Cu(NH3)Cl [I213, #199], (110) surface plane by r2SCAN -> ionisation energy 4.47 eV
HoScO3 [Pnma], (121) surface by r2SCAN (remark: 4f levels left out) -> ionisation energy 6.46 eV
CaMg2F6 [P-31m], (10-11) surface by r2SCAN -> ionisation energy 8.66 eV
CaSb2Te4 [R-3m], (0001) surface by r2SCAN+rVV10 -> ionisation energy 5.32 eV
TlTeS [P21, #4], (10-1) surface plane by r2SCAN+rVV10 -> ionisation energy 4.54 eV
NaInSn2 [P212121, #19], (001) surface plane by r2SCAN -> ionisation energy 3.89 eV
Zr2ON2 [C2/m, #12], (20-1) surface plane by r2SCAN+rVV10 -> ionisation energy 6.17 eV
NaH3Se2O6 [P21/c, #14], (100) surface plane by r2SCAN+rVV10 -> ionisation energy 7.09 eV
Y3VO6 [Ibca], (111) surface by r2SCAN -> ionisation energy 3.28 eV
HgCd2O3 [C2/m], (11-2) surface by r2SCAN -> ionisation energy 5.18 eV
Bi2MgO4 [C2/m, #12], (001) surface plane by r2SCAN -> ionisation energy 5.60 eV
Cu3ScSe3 [R-3, #148], (0001) surface plane by r2SCAN -> ionisation energy 5.54 eV
zincblende HgTe, (100) surface plane by r2SCAN -> ionisation energy 5.11 eV [experiment: HgTe (F-43m): ionisation energy = 5.5 eV (photoelectric threshold)]
HgTeSe2 [C2/m, #12], (100) surface plane by r2SCAN+rVV10 -> ionisation energy 5.28 eV
NaTl3Te2 [C2/m, #12], (10-1) surface plane by r2SCAN+rVV10 -> ionisation energy 4.01 eV
Tl2Te3 [C2/c], (10-1) surface by r2SCAN -> ionisation energy 4.79 eV